Simulation summary

the C54 TiSi2(001) / 4 atomic planes of rock-salt TiN(001) / C54 TiSi2(001) junction, listed from the bottom up, matched at 5:12:5 surface cells, strained by up to 3.9%, each crystal's close-packed rows turned from the last one's by 15° then 15°, with a the shortest axis and c the longest / LAK + Landauer transport (remark: the same calculation in r2SCAN missed its lab check on sharp joins of pure metals; an idealized interface; may not be converged) / resistance-area product: 3.85 fΩ m² / R̄: 66.9 % / ballistic Landauer conductance per unit area: 0.1736 ×10¹⁵ S/m²
amorphous InGaZnO4 with a low mass density of 5.53 g cm⁻³, O atom (bonded to 2 Ga and 2 Zn at 1.88 to 2.26 Å), melt-quench model no. 8, without defects / LAK on r2SCAN geometries (remark: such values missed their lab check; a learned potential made the glass; the sign means little, as η is near 1) / C_Q(¹⁷O): -2.50 MHz
the Σ7 (41-50)[0001] symmetric tilt grain boundary in hcp Zr / PBEsol (remark: not checked against measurements; a lower structure may exist; the work of separation may be too high; may not be converged; the cut leaves faces that lie above the crystal's plain ones; may depend on the cell's size; the boundary is a wide layer) / work of separation: 3.57 J/m²
single Hf atom on a freestanding 1L graphene sheet with no defects / RPBE on r2SCAN+rVV10 geometries (remark: not checked against measurements) / permeation barrier across the sheet, referenced to the landing site: 5.88 eV